DFT results

L12 TmIn$_{3}$(111)/hexagonal Hf(0001)
functional: r²SCAN+rVV10
work of separation: 3.02 J/m²
shortest distance across: 3.09 Å
contact potential: -0.477 eV

P63/mmc Ti(0001) on Fm-3m ZrO2(110)
functional: r²SCAN+rVV10
remark: this method failed a lab check: work of separation
work of separation: 2.90 J/m²

orthorhombic Si$_{2}$CN$_{4}$(100)/hexagonal CdSe(11$\bar{2}$0)
functional: r²SCAN+rVV10
work of separation: 0.566 J/m²
shortest distance across: 2.23 Å
interface dipole: 0.301 eV

tetragonal BaNb$_{7}$O$_{9}$(001)/cubic YPt$_{3}$(100)
functional: r²SCAN+rVV10
work of separation: 2.50 J/m²
shortest distance across: 2.63 Å
contact potential: -1.24 eV

P63/mmc Co(0001) on Pm-3m Sc3InN(111)
functional: r²SCAN+rVV10
work of separation: 3.94 J/m²
shortest distance across: 2.47 Å
contact potential: 1.24 eV

orthorhombic Nb$_{3}$B$_{4}$(001)/orthorhombic SiS$_{2}$(110)
functional: r²SCAN+rVV10
remark: this method failed a lab check: work of separation
work of separation: 1.87 J/m²

hexagonal GaN(11$\bar{2}$0)/layered perovskite Ca$_{3}$Ti$_{2}$O$_{7}$(100), lattice match 2
functional: r²SCAN+rVV10
work of separation: 2.48 J/m²
shortest distance across: 2.00 Å
interface dipole: 3.51 eV

body-centered cubic Ta(110)/cubic Sc$_{2}$O$_{3}$(110)
functional: r²SCAN+rVV10
remark: this method failed a lab check: work of separation
work of separation: 1.93 J/m²